compound & symmetry & theory & result \\
\hline
Sr$_3$MoN$_4$ & Pbca & r²SCAN & average QTAIM charge of Sr 1.50 e; average QTAIM charge of Mo 2.05 e; average QTAIM charge of N -1.64 e \\
Sc$_3$Fe$_4$P$_4$ & Immm & r²SCAN & average QTAIM charge of Sc 1.57 e; average QTAIM charge of Fe 0.23 e; average QTAIM charge of P -1.41 e \\
iron trihydride & Pm-3m & r²SCAN & D(E$_F$) 0.30 per eV per atom \\
CaGa$_5$ & Immm & r²SCAN & Ga–Ga nearest-neighbor distance 2.65 Å; d$_{NN}$(Ca–Ga) 3.08 Å \\
Zr$_4$AgZn$_5$ & P4/mmm & r²SCAN & calculated band gap 0.00 eV \\
orthorhombic AuBa4Te3 & Pmmm, no. 47 & r²SCAN+rVV10 & spontaneous magnetization 0.029 T; spin polarisation at the Fermi level 47 % \\
Li$_2$CaHfSe$_4$ & P2/m & r²SCAN shifted to the HSE06 gap & n(589 nm) at 47° from the a axis 2.65; refractive index at 589 nm for light polarized along b 2.87; principal index of refraction at λ = 589 nm with vibration direction 28° from c 2.92 \\
Rb$_2$Pt$_3$NpO$_{12}$ & R-3m & r²SCAN & average spin moment per Pt atom including induced moments 0.99 Bohr magnetons \\